DFT results

Calculations on the reaction HCl(g) → Cl* + H* (dissociative adsorption; Cl goes to the Ga adatom and H to the Ga rest atom) at an adatom and the nearest rest atom (bare Ga and bare Ga) on clean GaN(0001)-2×2 with Ga adatoms (1.05 nm² cell) with r²SCAN+rVV10 (remark: not checked against measurements) yield an adsorption energy prior to reaction, negative for binding of -0.26 eV and an energy of the product relative to the separated reactants of -2.06 eV.

With PBE0-D3(BJ)//ωB97X-D3(BJ), we obtain for the gas-phase dissociative ionization e⁻ + GaCl2(NMe3) → GaCl(NMe3)⁺ + Cl + 2 e⁻ (remark: not checked against measurements) a thermodynamic threshold (T = 0 K) of 10.29 eV.

With PBE0-D3(BJ), we obtain for the gas-phase reaction CoCl2(NH2Me) → CoCl2 + MeNH2 (remark: this method missed its lab check) a bond dissociation energy at 298 K (as an enthalpy) of 117.4 kJ/mol and a ΔrS(298 K, 1 bar) of 125 J/(mol K).

With CCSD(T)//PBE0-D3(BJ), we obtain for the gas-phase reaction Ru(dmpd)2 → Ru(dmpd) + dmpd (dmpd: 2,4-dimethylpentadienyl) (remark: not checked against measurements) an enthalpy of reaction at 298 K of 481.6 kJ/mol.

With r²SCAN+rVV10, we obtain for NEt3 adsorbed on hydroxylated monoclinic ZrO2(-111), with 4.5 bridging OH per nm² (coverage 0.75 per nm², intact) a substrate deformation energy E_def,sub of 0.19 eV, an energy cost of distorting the adsorbate from its free geometry to its adsorbed geometry of 0.19 eV, an interaction energy between the distorted adsorbate and distorted surface of -1.35 eV and a nonlocal vdW term of the adsorption energy of -0.58 eV.

With LAK on r²SCAN geometries, we obtain for Si-doped In2O3 (Ia-3, 9.5×10²⁰ cm⁻³, 3.12% of In sites substituted) (periodic array of neutral dopants, site beside 6 O, at the undoped r2SCAN lattice, site symmetry -3, no spin-orbit coupling) (remark: not checked against measurements; another form is close in energy, and other methods may prefer it) a Fermi velocity relative to that of the undoped band, corrected for supercell zone folding of 0.98, a spectral weight of the unfolded band at the Fermi surface of 97 %, a Si band character at E_F of 0.8 % and a Fermi-surface band character from the original atom on the dopant site, before substitution of 1.8 %.

Calculations on tetragonal (P4mm) BaTiO3(001) sandwiched between short-circuited Pt(001) electrodes (13 cation planes thick, ending in BaO, fcc Pt strained to fit the film, abrupt single-domain model) with RPBE on r²SCAN+rVV10 geometries (remark: not checked against measurements) yield a through-thickness electric field in the film (positive along P, negative against it) of 1.5 MV/cm.

With r²SCAN+rVV10, we obtain for t-phase ZrO2 (P42/nmc) with 6.25% In (cation-site basis) and 1.56% compensating O vacancies (O-site basis) (clamped to the polar phase's (001) plane at 0% biaxial strain, in its own lowest orientation, one quasi-random Zr30In2O63 cell) a V/N_cation of 33.94 Å^3 and an average biaxial film stress σ_f (compressive negative) of 1.5 GPa.

With DLPNO-CCSD(T)/CBS//B3LYP-D4 plus ωB97M-V/SMD solvation, we obtain for the aqueous cleavage of the Si-H bond of Si(SiH3)(CH3)(OH)-H (a cluster model of silicon with carbon) by F⁻ (3 further explicit waters, etchant at 1 mol/L, associative path) (remark: this method missed its lab check) a ΔG of the reactant complex vs. separated reactants (25 °C) of 22.9 kJ/mol, a G(first intermediate, adduct) − G(separated reactants) at 25 °C of 50.0 kJ/mol, a G(TS2) − G(separated reactants) for the Si–H bond-breaking step at 25 °C of 92.9 kJ/mol, a ΔG(IM2) relative to isolated reactants (bond cleaved, new group on central atom, T = 25 °C) of 74.1 kJ/mol and a relative Gibbs energy of the post-reaction complex (25 °C, separated reactants as zero) of -57.4 kJ/mol.

With transition-state theory with Eckart tunneling on CCSD(T)//ωB97X-D3(BJ), we obtain for the formation of Pt(SiH2Cl)Cl3(CO)2 from PtCl2(CO)2 and SiH2Cl2 by gas-phase oxidative addition (remark: the same calculation in ωB97M-V missed its lab check on rates; part of the path wasn't followed, so the barrier may be higher; may be far slower at low pressure; its basis overbinds saddles with such heavy atoms, so the barrier is probably too low) a log₁₀ of the rate coefficient in cm³ molecule⁻¹ s⁻¹ at 100 °C in the high-pressure limit of -42.1, a log₁₀ of the rate coefficient in cm³ molecule⁻¹ s⁻¹ at 200 °C in the high-pressure limit of -36.4, a log₁₀ of the rate coefficient in cm³ molecule⁻¹ s⁻¹ at 300 °C in the high-pressure limit of -32.6 and a log₁₀ of the rate coefficient in cm³ molecule⁻¹ s⁻¹ at 400 °C in the high-pressure limit of -30.0.

With transition-state theory on RPBE with r²SCAN+rVV10's prefactor, we obtain for an isolated osmium adatom at an A step on Os(0001) (remark: the same calculation in r2SCAN+rVV10 missed its lab check on barriers) a single-path rate of terrace migration by hopping at 25 °C of 0.0090 s⁻¹, a single-path rate of terrace migration by hopping at 100 °C of 7.9 s⁻¹, a single-path rate of terrace migration by hopping at 250 °C of 18000 s⁻¹ and a single-path rate of terrace migration by hopping at 400 °C of 1.3e+06 s⁻¹.

With r²SCAN+rVV10//rev-vdW-DF2, we obtain for the reaction Mo(C2H5)F4* → Mo(C2H4)F4* + H* on Mo(110) (remark: the same calculation in rev-vdW-DF2 missed its lab check) a transition-state energy relative to the adsorbed reactant of 0.40 eV.

Calculations on the reaction O-H* + SiH3(NSi2H6) → O-SiH2(NSi2H6)* + H2 on amorphous SiO2 with 4.1 OH/nm² (1.45 nm² cell, gas at 10 Pa) with transition-state theory on ωB97M-V//r²SCAN+rVV10 (remark: r2SCAN+rVV10 missed its lab check on sticking probabilities; one patch of a glass that a learned potential made; the slab has a lower form; with estimated vibrations) yield a lg(r_net / s⁻¹) per site, competing pathways excluded, T = 150 °C of -12.9, a lg(r_net / s⁻¹) per site, competing pathways excluded, T = 250 °C of -10.9, a lg(r_net / s⁻¹) per site, competing pathways excluded, T = 350 °C of -9.5 and a lg(r_net / s⁻¹) per site, competing pathways excluded, T = 450 °C of -8.4.

Calculations on ethanethiol adsorbed on bare Ru(0001) (1.01 nm² cell) with r²SCAN+rVV10 yield a minimum S(molecule)–Ru(surface) distance of 2.30 Å and a total Bader charge of the adsorbed molecule of 0.01 e.

With ωB97M-V//r²SCAN+rVV10, we obtain for bis(ethylcyclopentadienyl)ruthenium adsorbed on a full inhibitor layer of butanal (bound by butanal → C4H8O*; 0.9 per nm²) on NH2/NH-terminated amorphous Si3N4 (4.3 NH2/nm², 4.3 NH/nm²) (1.16 nm² cell) (remark: not checked against measurements; one patch of a glass that a learned potential made; the slab has a lower form) an energy change on adsorption of the intact molecule (negative if bound) of -1.20 eV.

Calculations on D022 titanium trialuminide (D022 structure) with r²SCAN + SOC (remark: not checked against measurements) yield a ballistic conductance per unit area across the (001) plane of 0.497 ×10¹⁵ S/m², a ballistic conductance per unit area across the (100) plane of 0.551 ×10¹⁵ S/m², a ballistic conductance per unit area across the (110) plane of 0.494 ×10¹⁵ S/m², a ballistic conductance per unit area across the (101) plane of 0.546 ×10¹⁵ S/m², a ballistic conductance per unit area across the (111) plane of 0.504 ×10¹⁵ S/m² and an average Sharvin conductance per unit area over all plane orientations of 0.524 ×10¹⁵ S/m².

With r²SCAN + Kubo-Greenwood on PBEsol geometries, we obtain for amorphous solid Ti54C36N10 (melt-quenched, atoms at rest) (remark: this method missed its lab check on glasses; some light atoms bonded to each other; a learned potential made the glass) a zero-temperature resistivity of 246 μΩ-cm.

Calculations on aniline adsorbed on bare TiN(111), ending in Ti (coverage 1.08 per nm², intact) with rev-vdW-DF2 (remark: the same calculation in r2SCAN+rVV10 missed its lab check; may include a change of the slab's magnetic state) yield an adsorption energy (negative if bound) of -4.27 eV.

With r²SCAN-D4//PBE0-D3(BJ), we obtain for the gas-phase reaction TaBr2 → TaBr + Br (remark: a ground state's spin is unsure; spin-orbit coupling is treated only roughly) a bond dissociation energy at 298 K (as an enthalpy) of 467.0 kJ/mol.

With ωB97M(2)//PBE0-D3(BJ), we obtain for the gas-phase reaction Hf(NMe2)3(NiPr2) → HfH(NMe2)3 + iPrN=CMe2 (remark: not checked against measurements) an enthalpy of reaction at 298 K of 173.5 kJ/mol.

Calculations on a surface Al atom (bonded to 6 Ni and 2 Al, and to Cl of the adsorbate; 0.2 Å above the adsorbate-free surface's top heavy atom; one of 4 alike) beside intact adsorbed MoCl5 on bare NiAl(110) (coverage 1.08 per nm²) with r²SCAN+rVV10 (remark: may be in another magnetic state) yield a d_min(Al–Ni) of 2.50 Å, a largest bonded Al–Ni distance of 2.66 Å, a minimum bond distance r_min(Al–Al) of 2.86 Å, an upper end of the Al–Al bond-length range of 2.91 Å and a substrate–adsorbate bond distance d(Al–Cl) of 2.30 Å.

With harmonic transition-state theory on rev-vdW-DF2, we obtain for scission of surface-bound CCO into surface-bound CO and a carbon adatom on Ir(211) (remark: this method missed its lab check on barriers) a log10 of the rate constant of the forward reaction in s⁻¹ at 200 °C of 9.6, a log10 of the rate constant of the forward reaction in s⁻¹ at 300 °C of 10.2, a log10 of the rate constant of the forward reaction in s⁻¹ at 400 °C of 10.7 and a log10 of the site-normalized backward rate constant in s⁻¹ at unit coverages, 300 °C of 0.4.

Calculations on the chlorine impurity at a Σ13 (510)/[001] symmetric tilt grain boundary in face-centered cubic copper (substituting for Cu, 3.07 solute atoms per nm²) with r²SCAN yield a shortest Cl-Cu contact of 2.32 Å, a Cl solute Bader net charge of -0.60 e and an increase in normal expansion over the pure, solute-free grain boundary of 0.27 Å.

With r²SCAN on HSE06 geometries, we obtain for the point defect Si_Al in AlN (aluminum nitride) (charge 0, spin 1/2, about Cs symmetry, nucleus: Al with 4 N at 1.88 to 1.95 Å, 2.85 Å from the atom with the most spin, mean of 2 alike) (remark: this charge is never the stable one; the isotropic part lacks core polarization) an a_iso(²⁷Al) of 9.71 MHz and a ²⁷Al anisotropic hyperfine constant b (A∥ = a + 2b) of 7.76 MHz.